Computed values

We ran r²SCAN+rVV10 on a free-standing (100) film of 6 cation layers cut from polar orthorhombic (Pca21) Hf0.5Zr0.5O2 (polar axis c, Hf and Zr in alternate planes, with 1 × (O added as a peroxide) on each face per 26 Å² cell) (remark: not checked against measurements) and found that its mean bond length of O bound to 2 cations (at the polarization's negative face) is 2.01 Å, its mean Bader charge of O bound to 2 cations (at the polarization's negative face) is -1.24 e, its mean bond length of O bound to 3 cations (at the polarization's negative face) is 2.09 Å, its mean Bader charge of O bound to 3 cations (at the polarization's negative face) is -1.30 e, its mean bond length of O bound to 4 cations (at the polarization's negative face) is 2.22 Å and its mean Bader charge of O bound to 4 cations (at the polarization's negative face) is -1.34 e.